Computed values

| formula | system | theory | remark | result |
|---|---|---|---|---|
| hydroxylated hexagonal La2O3(0001), with 10.0 OH per nm² | C atom (in C2H6AlO; bonded to 2 H, C and Al) of the adsorbed product of the step O-AlEt2* + H2O → O-AlEt(OH)* + C2H6 (earlier: AlEt3 monomer binds at O-H and loses Et as C2H6), coverage 0.83 per nm² | HSE06 ΔSCF on r²SCAN+rVV10 geometries | its lab check passed, but had no case like this; one of several forms of this termination; the surface is metastable, as it has a lower form; the product may have lower forms; a little less sure, as it converged slowly | C 1s binding energy (referenced to the vacuum level of the adsorbate-free surface, calibrated to one measured line) 287.91 eV |
| am-Al2O3 with a surface F concentration of 7.2 at./nm² | C atom (bonded to H, 2 C and Pt; one of 3 alike) of intact adsorbed Pt(MeCp)Me3, areal coverage of 0.90 per square nanometer | r²SCAN ΔSCF on r²SCAN+rVV10 geometries | its lab check passed, but had no case like this; one small patch, and a learned potential made the glass; the surface is metastable, as it has a lower form | C 1s binding energy (referenced to the vacuum level of the adsorbate-free surface, calibrated to one measured line) 290.82 eV |
| β-Si3N4(0001) surface with 6.0 NH2 and 6.0 NH groups per nm² | C atom (in a molecule with no bond to the surface; bonded to 3 H and N; one of 6 alike) of intact adsorbed ZrCp(NMe2)3, areal coverage of 0.67 per square nanometer | r²SCAN ΔSCF on r²SCAN+rVV10 geometries | its lab check passed, but had no case like this | C 1s binding energy (referenced to the vacuum level of the adsorbate-free surface, calibrated to one measured line) 289.80 eV |
| pristine Cu(111) | C atom (bonded to 3 H and C; one of 2 alike) of intact adsorbed 3-hexyne, areal coverage of 0.67 per square nanometer | r²SCAN ΔSCF on r²SCAN+rVV10 geometries | its lab check passed, but had no case like this | binding energy of the C 1s photoemission line (zero at the Fermi level, calibrated using one measured line) 284.52 eV |
| OH-terminated amorphous HfO2 (6.7 OH nm⁻²) | C atom (in C6H17HfN2O; bonded to 3 H and N; one of 2 alike) of the adsorbed product of the step O-Hf(NEtMe)3* + H2O → O-Hf(NEtMe)2(OH)* + HNEtMe (earlier: Hf(NEtMe)4 binds at O-H and loses NEtMe as HNEtMe), areal coverage of 0.84 per square nanometer | HSE06 ΔSCF on r²SCAN+rVV10 geometries | its lab check passed, but had no case like this; one small patch, and a learned potential made the glass; the product may have lower forms | C 1s binding energy (referenced to the vacuum level of the adsorbate-free surface, calibrated to one measured line) 289.67 eV |
| am-SiO2 with a surface F concentration of 4.1 at./nm² | C atom (bonded to 3 H and N; one of 4 alike) of intact adsorbed Mo(NtBu)2(NMe2)2, areal coverage of 0.69 per square nanometer | HSE06 ΔSCF on r²SCAN+rVV10 geometries | its lab check passed, but had no case like this; one small patch, and a learned potential made the glass; the surface is metastable, as it has a lower form | C 1s binding energy (referenced to the vacuum level of the adsorbate-free surface, calibrated to one measured line) 291.29 eV |
| bare TiO2 anatase (101) surface | C atom (in C9H21O3Ti; bonded to H, O and 2 C; C-O 1.41 Å, C-C 1.52 Å) of the adsorbed product of the step Ti(OiPr)4 → Ti(OiPr)3* + OiPr*, areal coverage of 0.86 per square nanometer | HSE06 ΔSCF on r²SCAN+rVV10 geometries | its lab check passed, but had no case like this; the product may have lower forms | C 1s binding energy (referenced to the vacuum level of the adsorbate-free surface, calibrated to one measured line) 292.62 eV |
| Ru(0001), with a full layer of H in fcc hollows | C atom (in a molecule with no bond to the surface; bonded to 2 H and 2 C; one of 2 alike) of intact adsorbed trimethyl(pyrrolidino)silane, coverage 0.99 per nm² | PBEsol ΔSCF on r²SCAN+rVV10 geometries | its lab check passed, but had no case like this | binding energy of the C 1s photoemission line (zero at the Fermi level, calibrated using one measured line) 284.36 eV |
| pristine Ir(111) | C atom (in CH3; bonded to 3 H, and to Ir of the surface) of the adsorbed product of the step AlMe2(OiPr) → AlMe(OiPr)* + Me*, areal coverage of 0.98 per square nanometer | RPBE ΔSCF on r²SCAN+rVV10 geometries | its lab check passed, but had no case like this; the product may have lower forms | binding energy of the C 1s photoemission line (zero at the Fermi level, calibrated using one measured line) 282.81 eV |
| hydroxylated rutile SnO2(110) (OH_t 4.7 nm⁻², OH_br 4.7 nm⁻²) | C atom (in C4H10Ga; bonded to 3 H and C; one of 2 alike) of the adsorbed product of the step O-H* + GaEt3 → O-GaEt2* + C2H6, areal coverage of 0.78 per square nanometer | PBEsol ΔSCF on r²SCAN+rVV10 geometries | its lab check passed, but had no case like this; the product may have lower forms | C 1s binding energy (referenced to the vacuum level of the adsorbate-free surface, calibrated to one measured line) 289.43 eV |
| pristine Pt(111) | C atom (in C11H10Co2O5; bonded to O and Co, and to Pt of the surface; one of 3 alike) of the adsorbed product of the step CCTBA → CO* + C11H10Co2O5* (CCTBA dissociates at its Co-C bond), areal coverage of 0.94 per square nanometer | RPBE ΔSCF on r²SCAN+rVV10 geometries | its lab check passed, but had no case like this; the program warned about the relaxation's electronic state; the product may have lower forms | binding energy of the C 1s photoemission line (zero at the Fermi level, calibrated using one measured line) 285.65 eV |
| pristine InP(110) | C atom (bonded to 3 H and Si; one of 2 alike) of intact adsorbed SiMe2(NMe2)2, areal coverage of 0.68 per square nanometer | HSE06 ΔSCF on r²SCAN+rVV10 geometries | its lab check passed, but had no case like this | C 1s binding energy (referenced to the vacuum level of the adsorbate-free surface, calibrated to one measured line) 289.47 eV |
| bare W(110) | C atom (in C5H13O2Si; bonded to 2 H and 2 C) of reacted Si(nPr)(OMe)3 (split into C5H13O2Si (on W) and CH3O (on W)), coverage 0.67 per nm² | RPBE ΔSCF on r²SCAN+rVV10 geometries | its lab check passed, but had no case like this; other products may be lower; a charge-transfer final state, so the main line may lie higher | binding energy of the C 1s photoemission line (zero at the Fermi level, calibrated using one measured line) 285.02 eV |
| β-phase Ga2O3 (010) facet with a hydroxyl layer of 5.8 terminally bound and 5.8 bridge-bonded OH per nm² | C atom (bonded to 3 H and O) of intact adsorbed MeOH, areal coverage of 0.73 per square nanometer | PBEsol ΔSCF on r²SCAN+rVV10 geometries | its lab check passed, but had no case like this | C 1s binding energy (referenced to the vacuum level of the adsorbate-free surface, calibrated to one measured line) 291.78 eV |
| pristine Co(0001) | C atom (in C2H5; bonded to 3 H and C, and to Co of the surface) of the adsorbed product of the step ZnEt* → Zn* + Et* (earlier: ZnEt2 dissociates at its bond to Et), areal coverage of 1.19 per square nanometer | RPBE ΔSCF on r²SCAN+rVV10 geometries | its lab check passed, but had no case like this; the product may have lower forms | binding energy of the C 1s photoemission line (zero at the Fermi level, calibrated using one measured line) 284.80 eV |
| In2O3(111) (bixbyite, clean surface) | C atom (in CHO2; bonded to H and 2 O) of reacted HCOOH (split into CHO2 (on In) and H (on O)), areal coverage of 0.56 per square nanometer | HSE06 ΔSCF on r²SCAN+rVV10 geometries | other products may be lower; less sure, as electrons probably drifted into a level that the hole pulls down | C 1s binding energy (referenced to the vacuum level of the adsorbate-free surface, calibrated to one measured line) 294.19 eV |
| Si(100)-(2×1), with one F on each dimer atom | C atom (in C5H2F6O2; bonded to H and 2 C) of reacted hexafluoroacetylacetone (enol) (inserted into a surface Si-Si bond), coverage 0.85 per nm² | PBEsol ΔSCF on r²SCAN+rVV10 geometries | its lab check passed, but had no case like this; other products may be lower | C 1s binding energy (referenced to the vacuum level of the adsorbate-free surface, calibrated to one measured line) 290.39 eV |
| bare Ta(110) | C atom (in C6H14NSi; bonded to H, N and 2 C; one of 2 alike) of reacted SiH3(NiPr2) (split into C6H14NSi (on Ta) and 3 × H (on Ta)), coverage 0.81 per nm² | PBEsol ΔSCF on r²SCAN+rVV10 geometries | its lab check passed, but had no case like this; other products may be lower; a charge-transfer final state, so the main line may lie higher | binding energy of the C 1s photoemission line (zero at the Fermi level, calibrated using one measured line) 285.40 eV |
| clean (11-20) surface of the 4H polytype of SiC | C atom (in C2H3O2; bonded to 2 O and C, and to C of the surface) of reacted acetic acid (split into C2H3O2 (on C and Si) and H (on C)), areal coverage of 0.93 per square nanometer | HSE06 ΔSCF on r²SCAN+rVV10 geometries | other products may be lower | C 1s binding energy (referenced to the vacuum level of the adsorbate-free surface, calibrated to one measured line) 293.53 eV; XPS chemical shift of C 1s from the substrate component 5.63 eV |
| OH-terminated amorphous Ta2O5 (4.7 OH nm⁻²) | C atom (in C6H18N3Zr; bonded to 3 H and N; one of 6 alike) of the adsorbed product of the step O-H* + Zr(NMe2)4 → O-Zr(NMe2)3* + HNMe2, areal coverage of 0.79 per square nanometer | HSE06 ΔSCF on r²SCAN+rVV10 geometries | its lab check passed, but had no case like this; one small patch, and a learned potential made the glass; the surface is metastable, as it has a lower form; the product may have lower forms | C 1s binding energy (referenced to the vacuum level of the adsorbate-free surface, calibrated to one measured line) 290.21 eV |
| (001)-oriented monoclinic ZrO2 after surface hydroxylation (7.5 × 10¹⁴ OH/cm² in bridging sites) | C atom (in C4H13HfN2O; bonded to 3 H and N; one of 4 alike) of the adsorbed product of the step O-Hf(NMe2)3* + H2O → O-Hf(NMe2)2(OH)* + HNMe2 (earlier: Hf(NMe2)4 binds at O-H and loses NMe2 as HNMe2), areal coverage of 0.93 per square nanometer | HSE06 ΔSCF on r²SCAN+rVV10 geometries | its lab check passed, but had no case like this; the product may have lower forms | C 1s binding energy (referenced to the vacuum level of the adsorbate-free surface, calibrated to one measured line) 290.48 eV |
| NH-terminated TiN(111) (1 ML of NH on the sites of the next N layer) | C atom (bonded to 3 H and C; one of 3 alike) of intact adsorbed AlEt3, areal coverage of 1.08 per square nanometer | PBEsol ΔSCF on r²SCAN+rVV10 geometries | its lab check passed, but had no case like this; an idealized termination; the hole is probably overscreened in this small cell | binding energy of the C 1s photoemission line (zero at the Fermi level, calibrated using one measured line) 285.03 eV |
| bare Ge(100), with buckled dimers (p(2×2)) | C atom (in C6H18N3Sn; bonded to 3 H and N; one of 6 alike) of the adsorbed product of the step Sn(NMe2)4 → Sn(NMe2)3* + NMe2*, coverage 0.78 per nm² | PBEsol ΔSCF on r²SCAN+rVV10 geometries | its lab check passed, but had no case like this; the product may have lower forms | C 1s binding energy (referenced to the vacuum level of the adsorbate-free surface, calibrated to one measured line) 290.69 eV |
| OH-terminated amorphous InGaZnO4 (6.9 OH nm⁻²) | C atom (bonded to H and 2 C, and to Zn of the surface) of intact adsorbed Pt(MeCp)Me3, areal coverage of 0.86 per square nanometer | r²SCAN ΔSCF on r²SCAN+rVV10 geometries | its lab check passed, but had no case like this; one small patch, and a learned potential made the glass; the surface is metastable, as it has a lower form; partly dissociated, with a bond stretched by over 18%; a bond of the surface opens | C 1s binding energy (referenced to the vacuum level of the adsorbate-free surface, calibrated to one measured line) 288.84 eV |